Computed values

Calculations on one impact of a neutral 50 eV Xe atom on Cl-terminated Si(100)-(2×1) (one Cl per dimer atom) (polar angle 0°, aim 0.1 Å from highest Si, trajectory clearing Cl at 1.9 Å above the top by 0.75 Å and Si at the top by 0.10 Å, T_slab = 0 K) with r2SCAN molecular dynamics (remark: not checked against measurements; a longer run might end differently; not converged with the k-mesh; one trajectory, not a mean) yield a number of the slab's bonds left broken between the atoms that remain, after relaxing of 10 and a number of bonds created between the surviving slab atoms after relaxation of 10.
With BEEF-vdW on rescaled rev-vdW-DF2 geometries, we obtain for diffusion of F toward the bulk at the Co/Si-terminated CoSi2(110) surface (F overlayer of areal density 9.9 nm⁻² (8 atoms per cell), most weakly held atom penetrating from its optimal site no more than 2.15 Å beneath the surface to its optimal site 2.15 to 4.3 Å beneath it, remainder left adsorbed) (remark: not checked against measurements; the shallow and deep sites lie at nearly one depth; the layer reconstructs the surface, and other reconstructions may be lower) an overall electronic energy barrier (w/o ZPVE) of 0.56 eV.
With harmonic transition-state theory on RPBE//rev-vdW-DF2, we obtain for HCHO(ads) → HCO(ads) + H(ads) on HfSi(210) (Si termination, b < c < a setting) a log10 of the rate constant of the forward reaction in s⁻¹ at 200 °C of 5.6, a log10 of the rate constant of the forward reaction in s⁻¹ at 300 °C of 7.0, a log10 of the rate constant of the forward reaction in s⁻¹ at 400 °C of 8.0, a log10 of the reverse rate constant in s⁻¹ at 300 °C, per site at unit coverages of 8.8 and a base-10 logarithm of the reactive sticking coefficient at 300 °C of -0.4.
With PBEsol, we obtain for polar orthorhombic (Pca21) HfO2 with Y on 6.25% of the cation sites and compensating vacancies on 1.56% of the O sites, with the dopants filling adjacent cation planes in turn, normal to the polar phase's b axis (stress-free, Hf30Y2O63 cell) (remark: not checked against measurements) a mean electronic dielectric constant of 5.07.
Calculations on an O atom (bonded to 1 In, 1 Ga and 1 Zn; 2.81 Å from the defect) at an O vacancy (charge 0; the missing O was bonded to 2 In and 2 Zn; nearest metals Zn at 1.4 Å, In at 1.8 Å, Zn at 2.3 Å, In at 3.1 Å and Zn at 3.2 Å) in amorphous 1:3:2 indium-gallium-zinc oxide with LAK on r2SCAN geometries (remark: such values missed their lab check; a learned potential made the glass; the sign means little, as η is near 1) yield a ¹⁷O quadrupole coupling C_Q (eQV_zz/h) of 4.43 MHz.
With HISS, we obtain for oxygen vacancy near the a-ZrO2/a-Al2O3 interface (5.4 Å into the amorphous ZrO2 from interface 1, total charge 0, reaction: the O vacancy + H2 → 2 H on its cations) (remark: one path at one site in one model; the H2 is bound to the site; a doubtful saddle; no saddle lies above both ends; more than one step, with one saddle converged; not checked against measurements) a back-reaction barrier, E_b,rev of 1.76 eV.
With PBEsol on HSE06 geometries, we obtain for the Va_B–H_i pair in cubic BN (charge 0, spin 1, about C3v symmetry, nucleus: N with 4 B at 1.56 to 1.58 Å, 2.45 Å from the atom with the most spin, mean of 3 alike) a ¹⁴N Fermi contact hyperfine constant of 2.28 MHz, a ¹⁴N dipolar HFCC A_dip (A∥ = A_iso + 2A_dip) of 1.17 MHz, a ¹⁴N nuclear quadrupole coupling constant of 0.18 MHz and an atomic spin population (Voronoi partitioning) of 0.037 electrons.
Calculations on the band of the symmetric Si-Cl stretch of Cl bonded to Si (mixed with the skeletal bend at Si bonded to C, two Cl and O; one mode per cell) at the reacting site before the step O-H* + O-Si(nPr)Cl2* → (O)2Si(nPr)Cl* + HCl (earlier: Si(nPr)Cl3 binds at O-H and loses Cl as HCl) on amorphous SiO2 with a surface OH density of 4.1 nm⁻² (A_cell = 1.5 nm²) with PBEsol (remark: one small patch, and a learned potential made the glass) yield a bond length averaged over the stretching bonds of 2.052 Å.
With r2SCAN ΔSCF, we obtain for the O atom (of those within 4 Å) whose 1s level changes most at an O vacancy holding one H (charge -1; with two electrons trapped on metals) in InGaZnO4 (amorphous, quench rate = 3 K/ps) (remark: not checked against measurements; a learned potential made the glass; without the cell's charged background, about 0.2 eV higher per unit of positive charge; some sites may ionize in a larger cell; some sites include a lasting rearrangement of the glass; most sites are probably less stable than at charge +1) a site-averaged O 1s CLS (29 sites, site BE minus mean O BE in the defect-free film) of -0.39 eV, an O 1s core-level binding energy shift relative to the O average in the defect-free film (minimum over 29 sites) of -1.16 eV, an O 1s core-level binding energy shift relative to the O average in the defect-free film (maximum over 29 sites) of 0.44 eV, a site-averaged oxygen 1s core-electron binding energy shift (ΔCEBE) for the 3 sites bonded to 2 gallium and 1 zinc atoms, relative to the oxygen mean in the defect-free film of -0.28 eV, a site-averaged oxygen 1s core-electron binding energy shift (ΔCEBE) for the 3 sites bonded to 1 gallium and 2 zinc atoms, relative to the oxygen mean in the defect-free film of -0.57 eV and a site-averaged oxygen 1s core-electron binding energy shift (ΔCEBE) for the 4 sites bonded to 1 indium and 2 gallium atoms, relative to the oxygen mean in the defect-free film of -0.34 eV.
Calculations on Ni(iPr-amd)2 adsorbed on Al-terminated NiAl(100) (iPr-amd: N,N'-diisopropylacetamidinate) with detailed balance with unit sticking on optB88-vdW//rev-vdW-DF2 (remark: the same calculation in rev-vdW-DF2 missed its lab check on binding energies; an adsorbed state has a lower form, perhaps behind a barrier; some starts fell apart, so it may be short-lived) yield a log10 of the desorption rate constant in s⁻¹ at 200 °C of 4.7, a log10 of the desorption rate constant in s⁻¹ at 300 °C of 7.2 and a log10 of the desorption rate constant in s⁻¹ at 400 °C of 9.0.
Calculations on the gas-phase protolysis MoHCp(CO)3 + HI → MoHI(CO)3 + CpH with ωB97X-D3(BJ) yield a S(TS) − S(separated reactants) at 298 K and 1 bar on the singlet spin surface of -148.4 J/(mol K) and a change in zero-point energy on going from the free reactants to the singlet transition state of 8.6 kJ mol⁻¹.
With rev-vdW-DF2, we obtain for IrCl(CO)3 adsorbed on Si-terminated IrSi(011) (axes b < a < c) precovered with 10.2 H per nm² (1.57 nm² cell) (remark: this method missed its lab check on clean surfaces; the layer rearranges into a higher form than its reference, and a lower one may exist) a surface binding energy of the adsorbate, E_b (negative if bound) of -2.14 eV.